Computed values

GGA-PBEsol run on YPaO4 (I41/amd) finished: ε(0) = 22.3
PBEsol+U run on TiO2 (Pnma), ε_biax = +2% in the (010) plane, all other strains zero finished: calculated Eg = 3.09 eV [measured: unstrained TiO2 (phase not stated): band gap = 3.0 eV (bulk)]